| Compound | Symmetry | Method | Result |
|---|---|---|---|
| PaNaP<sub>2</sub> | R-3m, rhombohedral | r2SCAN shifted to the HSE06 gap | long-wavelength index of refraction 3.20; electronic dielectric constant 10.2; index of refraction at 589 nm 4.62; double refraction at long wavelengths 0.618; birefringence value (Δn) at λ = 589 nm 1.073; energy at which direct absorption first reaches 1 per micrometre 2.05 eV |
| ErZn3P3 | P63/mmc | r2SCAN shifted to the HSE06 gap | long-wavelength index of refraction 3.29; electronic dielectric constant 10.8; index of refraction at 589 nm 3.97; double refraction at long wavelengths 0.034; birefringence value (Δn) at λ = 589 nm 0.028; energy at which direct absorption first reaches 1 per micrometre 2.15 eV |
| Y3Ag3TeS8 | R-3m | r2SCAN shifted to the HSE06 gap | long-wavelength index of refraction 2.76; electronic dielectric constant 7.59; index of refraction at 589 nm 3.09; double refraction at long wavelengths 0.210; birefringence value (Δn) at λ = 589 nm 0.364; energy at which direct absorption first reaches 1 per micrometre 2.29 eV |
| Ba2CaCuCr2F14 | C2/c | r2SCAN+U shifted to the HSE06 gap | long-wavelength index of refraction 1.52; electronic dielectric constant 2.33; index of refraction at 589 nm 1.53; double refraction at long wavelengths 0.008; birefringence value (Δn) at λ = 589 nm 0.008; Abbe number (ν<sub>d</sub>) 79 |